Calculated properties

thermal ALD of Cu on Cu(111) from Cu(hfac)2, then (CH3)2NNH2, doses: 10 Pa for 2 s then 100 Pa for 10 s, with 5 s purges, hfac: hexafluoroacetylacetonate by a mean-field microkinetic model on r2SCAN+rVV10//rev-vdW-DF2 (worse than guessing on published processes) (remark: this model missed its lab check; the precursor already loosens a ligand as it lands; the model has no sink for the precursor's carbon, so any that stays limits growth; no growth of Cu; that may be false, as this functional puts deposition too far uphill) => net growth per cycle (GPC) of Cu at 100 °C 0.00 atoms/nm²